Calculated properties

r²SCAN with HSE06's shift run on amorphous (HfO2)0.684(La2O3)0.316 (remark: a learned potential made the glass) finished: computed Tauc gap = 5.41 eV, index of refraction (n) for 633 nm light = 2.048
r²SCAN with HSE06's shift run on amorphous (ZrO2)0.667(Ta2O5)0.187(Nb2O5)0.147 (remark: a learned potential made the glass) finished: computed Tauc gap = 4.53 eV, index of refraction (n) for 633 nm light = 2.178
r²SCAN with HSE06's shift run on amorphous Hf73La21Ti6 oxide (remark: a learned potential made the glass) finished: computed Tauc gap = 4.84 eV, index of refraction (n) for 633 nm light = 2.081
r²SCAN with HSE06's shift run on amorphous (Y2O3)0.238(Ta2O5)0.206(TiO2)0.413(Al2O3)0.143 (remark: a learned potential made the glass) finished: computed Tauc gap = 4.44 eV, index of refraction (n) for 633 nm light = 2.071
r²SCAN with HSE06's shift run on amorphous Zr61Hf20Y19 oxynitride with 23% N (remark: a learned potential made the glass) finished: computed Tauc gap = 3.63 eV, index of refraction (n) for 633 nm light = 2.306
r²SCAN with HSE06's shift run on amorphous Ag24Si21Se55 (at.%) (remark: a learned potential made the glass; this method failed a lab check: Tauc gap, between like materials) finished: computed Tauc gap = 1.91 eV
r²SCAN with HSE06's shift run on amorphous As5Te9Se86 (at.%) (remark: a learned potential made the glass; this method failed a lab check: Tauc gap, between like materials) finished: computed Tauc gap = 1.29 eV
r²SCAN with HSE06's shift run on amorphous (HfO2)0.587(GeO2)0.228(Nb2O5)0.087(SiO2)0.098 (remark: a learned potential made the glass) finished: computed Tauc gap = 4.67 eV, index of refraction (n) for 633 nm light = 1.970
r²SCAN with HSE06's shift run on amorphous SiO2–GeO2 (89 mol% SiO2, 11 mol% GeO2) (remark: a learned potential made the glass) finished: computed Tauc gap = 5.88 eV, index of refraction (n) for 633 nm light = 1.490
r²SCAN with HSE06's shift run on amorphous Si0.74Mg0.26O0.78N0.64 (remark: a learned potential made the glass) finished: computed Tauc gap = 5.36 eV, index of refraction (n) for 633 nm light = 1.780
r²SCAN with HSE06's shift run on amorphous (HfO2)0.83(Ta2O5)0.17 (remark: a learned potential made the glass) finished: computed Tauc gap = 4.93 eV, index of refraction (n) for 633 nm light = 2.113
r²SCAN with HSE06's shift run on amorphous Nb92Si8 oxide (remark: a learned potential made the glass) finished: computed Tauc gap = 4.16 eV
r²SCAN with HSE06's shift run on amorphous (SnO2)0.772(Ga2O3)0.087(ZnO)0.141 (remark: a learned potential made the glass) finished: computed Tauc gap = 2.24 eV, index of refraction (n) for 633 nm light = 2.062
r²SCAN with HSE06's shift run on amorphous Ge39As31Se30 (at.%) (remark: a learned potential made the glass; this method failed a lab check: Tauc gap, between like materials) finished: computed Tauc gap = 0.689 eV
r²SCAN with HSE06's shift run on amorphous (HfO2)0.75(Y2O3)0.15(Al2O3)0.056(Ta2O5)0.044 (remark: a learned potential made the glass) finished: computed Tauc gap = 5.28 eV, index of refraction (n) for 633 nm light = 2.056
r²SCAN with HSE06's shift run on amorphous (Al2O3)0.29(TiO2)0.551(La2O3)0.159 (remark: a learned potential made the glass) finished: computed Tauc gap = 4.43 eV, index of refraction (n) for 633 nm light = 2.011
r²SCAN with HSE06's shift run on amorphous Ge7As15Se78 (at.%) (remark: a learned potential made the glass; this method failed a lab check: Tauc gap, between like materials) finished: computed Tauc gap = 1.57 eV
r²SCAN with HSE06's shift run on amorphous Al0.47Si0.28B0.25O1.21N0.28 (remark: a learned potential made the glass) finished: computed Tauc gap = 5.89 eV, index of refraction (n) for 633 nm light = 1.627
r²SCAN with HSE06's shift run on amorphous La52Ta31Mg9Hf8 oxide (remark: a learned potential made the glass) finished: computed Tauc gap = 5.11 eV, index of refraction (n) for 633 nm light = 2.052
r²SCAN with HSE06's shift run on amorphous Ge9Se91 (remark: a learned potential made the glass; this method failed a lab check: Tauc gap, between like materials) finished: computed Tauc gap = 1.56 eV
r²SCAN with HSE06's shift run on amorphous Ge41Si27Te32 (at.%) (remark: a learned potential made the glass; this method failed a lab check: Tauc gap, between like materials) finished: computed Tauc gap = 0.499 eV
r²SCAN with HSE06's shift run on amorphous (HfO2)0.742(La2O3)0.138(Al2O3)0.119 (remark: a learned potential made the glass) finished: computed Tauc gap = 5.60 eV, index of refraction (n) for 633 nm light = 1.998
r²SCAN with HSE06's shift run on amorphous (Ta2O5)0.36(Nb2O5)0.33(Al2O3)0.31 (remark: a learned potential made the glass) finished: computed Tauc gap = 4.57 eV, index of refraction (n) for 633 nm light = 1.984
r²SCAN with HSE06's shift run on amorphous (HfO2)0.541(SrO)0.378(Al2O3)0.081 (remark: a learned potential made the glass) finished: computed Tauc gap = 5.54 eV, index of refraction (n) for 633 nm light = 1.894
r²SCAN with HSE06's shift run on amorphous (B2O3)0.457(Al2O3)0.267(SiO2)0.276 (remark: a learned potential made the glass) finished: computed Tauc gap = 7.03 eV, index of refraction (n) for 633 nm light = 1.529
r²SCAN with HSE06's shift run on amorphous (Nb2O5)0.281(La2O3)0.2(GeO2)0.341(TiO2)0.178 (remark: a learned potential made the glass) finished: computed Tauc gap = 4.53 eV, index of refraction (n) for 633 nm light = 2.042
r²SCAN with HSE06's shift run on amorphous Si15Se53S32 (at.%) (remark: a learned potential made the glass; this method failed a lab check: Tauc gap, between like materials) finished: computed Tauc gap = 1.86 eV
r²SCAN with HSE06's shift run on amorphous SnO2–HfO2–ZrO2 (61 mol% SnO2, 27 mol% HfO2, 12 mol% ZrO2) (remark: a learned potential made the glass) finished: computed Tauc gap = 3.30 eV, index of refraction (n) for 633 nm light = 2.066
r²SCAN with HSE06's shift run on amorphous Hf70Sr30 oxide (remark: a learned potential made the glass) finished: computed Tauc gap = 5.54 eV, index of refraction (n) for 633 nm light = 1.965
r²SCAN with HSE06's shift run on amorphous (La2O3)0.408(BaO)0.592 (remark: a learned potential made the glass) finished: computed Tauc gap = 4.35 eV, index of refraction (n) for 633 nm light = 2.016
r²SCAN with HSE06's shift run on amorphous Hf0.82Sc0.18O1.3N0.41 (remark: a learned potential made the glass) finished: computed Tauc gap = 3.72 eV, index of refraction (n) for 633 nm light = 2.287
r²SCAN with HSE06's shift run on amorphous Ge9Sb21Se70 (at.%) (remark: a learned potential made the glass; this method failed a lab check: Tauc gap, between like materials) finished: computed Tauc gap = 1.50 eV